According to r2SCAN+rVV10, a freestanding ZrO2 membrane with (110) faces and 8 cation layers, derived from the monoclinic P21/c polymorph (1×2 cell, bare) (remark: the same calculation in HSE06 missed its lab check; the k-mesh can miss a band edge) has an ionisation energy (from the bulk band edge, mean of both faces) of 6.08 eV.